DFT results

NaCuTaNbO6 (R3)
functional: LDA
formation enthalpy: -2.54 eV per atom

B3PAsSb (Imm2)
functional: LDA
formation enthalpy: 0.06 eV per atom